At the r2SCAN+D3(BJ) level, a 2D sheet of boron monoselenide (No. 166) (layer count 2) shows an absorptance of the freestanding film at 589 nm of 0.000 % and an absorptance of the freestanding film at 193 nm of 40.37 %.
At the MS-B86bl level, a 2D sheet of WReS2Se2 (No. 8) (layer count 2) shows an absorptance of the freestanding film at 589 nm of 9.056 % and an absorptance of the freestanding film at 193 nm of 25.93 %.